DFT results

Task: estimate the hybrid DFT (HSE06) result for lead chloride (P2$_1$/m) (biaxial ε$_∥$ = +0.5%, (100) plane).
Answer: longest distance from Pb to its first shell of neighbours 3.111 Å and strain normal to the (100) plane -0.492 %

Task: estimate the DFT (r2SCAN) result for Pb$_3$BaS$_4$ (Cmmm) (uniaxially strained by -1.6% along [010]).
Answer: longest distance from Pb to its first shell of neighbours 3.053 Å and mean transverse strain 0.201 %

Q: What does DFT (r2SCAN) give for SnPb$_3$S$_2$Se$_2$ (Cmmm) (at 2 GPa)?
A: The longest distance from Pb to its first shell of neighbours is 3.026 Å and the change in volume is -3.555 %.

Task: estimate the DFT (r2SCAN) result for ordered PbS$_{0.25}$Te$_{0.75}$ (C2/m) (uniaxially strained by +1.5% along [010]).
Answer: longest distance from Pb to its first shell of neighbours 3.274 Å and mean transverse strain -0.471 %